Calculated properties

We ran r2SCAN+rVV10 on initially bare β-Si3N4(10-10), after replacing 4.5 N per nm² by 3 F each (1.32 nm² cell) (remark: a rebuilt layer, which a real surface needn't reach) and found that its q_Si from Bader analysis before modification, averaged over surface Si that will bond to 2 added F is 3.11 e, its mean Bader charge of surface Si bonded to 2 added F, after modification is 3.30 e, its pre-modification average Si–N back-bond distance (bonds that remain unbroken) at surface Si sites that bind 2 added F is 1.657 Å and its post-modification average Si–N back-bond distance (unbroken bonds) at surface Si sites with 2 added F is 1.727 Å.